Simulation summary

compound, space group, theory, result, lab value
Mg₂Si₅N₈, "Cc, no. 9", "the study of doping limits (r2SCAN, against HSE06's band edges)", n-type Fermi-level pinning position below the conduction band edge 1.00 eV; p-type Fermi-level pinning energy above the valence-band maximum 0.89 eV, -
AlKTe₂, "C2/c, no. 15", HSE06+D3, theoretical band gap Eg 2.85 eV, -
Au₂BaO₄(101) slab, "I4₁/a, no. 88", r2SCAN, surface energy σ 1.13 J/m^2, -
PbSe₂, "I4/mcm, no. 140", PBEsol, density 7.72 g cm⁻³; energy above the convex hull of competing phases 39 meV atom⁻¹; DOS(EF) 0.07 per eV per atom, -
L12 Pt₃Cr, -, r2SCAN, density 17.85 g cm⁻³; energy above the convex hull of competing phases -9 meV atom⁻¹; cohesive energy Ec 5.47 eV/atom; DOS(EF) 1.25 per eV per atom, -
chalcopyrite AlAgS₂, "I4̄2d, no. 122", evGW0, theoretical band gap Eg 3.64 eV, band gap = 3.13 eV (chalcopyrite)
PdRh₃, "P4/mmm, no. 123", r2SCAN, magnetization M 0.00 Bohr magnetons per atom, -
ZrTa3N6, P21/m, r2SCAN, density 10.88 g cm⁻³; energy above the convex hull of competing phases 27 meV atom⁻¹; cohesive energy Ec 7.21 eV/atom; DOS(EF) 0.17 per eV per atom, -